We ran DFT-r2SCAN on Y3ScC2Te2 (P3m1) and found that its λ_dip (reflectance) is 440 nm and its reflectivity at the bottom of the spectral dip is 27 %.
When Y2Ni3ZnSi4 (P-4m2) is calculated with DFT-r2SCAN, the λ_dip (reflectance) is 670 nm and the reflectivity at the bottom of the spectral dip is 41 %.
We ran DFT-r2SCAN on ZrRhPdGa (F-43m) and found that its λ_dip (reflectance) is 740 nm and its reflectivity at the bottom of the spectral dip is 38 %.
When Ba2CuO4 (I4/mmm) is calculated with DFT-r2SCAN, the λ_dip (reflectance) is 580 nm and the reflectivity at the bottom of the spectral dip is 38 %.
We ran DFT-r2SCAN on V2NiB2 (P4/mbm) and found that its λ_dip (reflectance) is 460 nm and its reflectivity at the bottom of the spectral dip is 49 %.
We ran DFT-r2SCAN on the Ti-V-Ir compound Ti₄VIr₃ (#47) and found that its λ_dip (reflectance) is 420 nm and its reflectivity at the bottom of the spectral dip is 49 %.
When the Ba-Mg-Au-Al compound BaMgAu₂Al (#119) is calculated with DFT-r2SCAN, the λ_dip (reflectance) is 460 nm and the reflectivity at the bottom of the spectral dip is 58 %.
When Sc₄CSeS₂ (#10) is calculated with DFT-r2SCAN, the λ_dip (reflectance) is 650 nm and the reflectivity at the bottom of the spectral dip is 21 %.
We ran r2SCAN+rVV10 on MnCrS4 (C2/m) and found that its λ_dip (reflectance) is 540 nm and its reflectivity at the bottom of the spectral dip is 34 %.
When the Sc-Ru-Zn compound ScRuZn (#107) is calculated with DFT-r2SCAN, the λ_dip (reflectance) is 510 nm and the reflectivity at the bottom of the spectral dip is 41 %.
When La3Rh2Ga9 (Immm) is calculated with DFT-r2SCAN, the λ_dip (reflectance) is 630 nm and the reflectivity at the bottom of the spectral dip is 54 %.
We ran DFT-r2SCAN on CuSbSe (#198) and found that its λ_dip (reflectance) is 560 nm and its reflectivity at the bottom of the spectral dip is 48 %.
When ZnTi5N6 (C2/m) is calculated with DFT-r2SCAN, the λ_dip (reflectance) is 520 nm and the reflectivity at the bottom of the spectral dip is 20 %.
When the yttrium germanide Y₂Ge (#63) is calculated with DFT-r2SCAN, the λ_dip (reflectance) is 740 nm and the reflectivity at the bottom of the spectral dip is 42 %.
We ran r2SCAN+rVV10 on the cesium rubidium tin antimonide Cs₂RbSnSb₂ (#72) and found that its λ_dip (reflectance) is 610 nm and its reflectivity at the bottom of the spectral dip is 27 %.
We ran DFT-r2SCAN on Y₆C₃TeS₂ (#12) and found that its λ_dip (reflectance) is 400 nm and its reflectivity at the bottom of the spectral dip is 23 %.